First-principles data

monoclinic ordered Ge0.2Si0.8C (space group Cm) (under 12 GPa) was studied in PET-OMat-S (machine-learned potential), where its volume equals 10.2 Å³ per atom. CHf3O8 (space group R3m) was studied in MACE-MPA-0 (machine-learned potential), where its volume equals 23.7 Å³ per atom.